Crystal & Space group & Theory & Theoretical widest gap near the Fermi level [eV] & Theoretical gap between filled and empty levels [eV] \\
\hline
SnCdAg$_{2}$Se$_{4}$ & #121 & HISS & 1.230 & 1.230 \\